Calculated properties

formula	symmetry	case	theory	result
K2Na3LiNi2O4	C222	-	DFT (PBEsol)	density 3.048 g/cm³; mean distance to the nearest neighbour 2.110 Å; lattice constant a 6.336 Å; lattice constant b 9.090 Å; lattice constant c 6.347 Å; mean distance from Na to its 4 nearest neighbours 2.353 Å
Cu4NiSi2S7	P1, No. 1	substitutional Zn impurity at the Cu site (Zn_Cu) (site 2 of 2), 1 of 8 replaced	HSE06 hybrid DFT	net spin moment of the cell 3 μB; largest spin moment on one atom 1.459 μB